1. free-standing (010) slab of monoclinic (P21/c) HfO2 with 4 cation layers, nothing adsorbed on either face: HSE06 on r2SCAN+rVV10 geometries (remark: not checked against measurements; it may have no barrier to the lower form; only metastable; the k-mesh can miss a band edge) electron affinity (from the bulk band edge, mean of both faces) 3.21 eV
2. free-standing (001) slab of monoclinic (P21/c) Hf0.5Zr0.5O2 with 6 cation layers, Hf and Zr on alternate atomic planes, top and bottom surfaces each with 1 × (2 F in place of one O) per 27 Å² cell: one-shot HSE06 on r2SCAN+rVV10 orbitals and geometries (remark: not checked against measurements; the k-mesh can miss a band edge) electron affinity (from the bulk band edge, face with the higher vacuum level) 2.95 eV, electron affinity (from the bulk band edge, face with the lower vacuum level) 2.87 eV
3. free-standing (-101) slab of monoclinic (P21/c) ZrO2 with 8 cation layers, nothing adsorbed on either face: one-shot HSE06 on r2SCAN+rVV10 orbitals and geometries (remark: not checked against measurements; the k-mesh can miss a band edge) electron affinity (from the bulk band edge, mean of both faces) 2.09 eV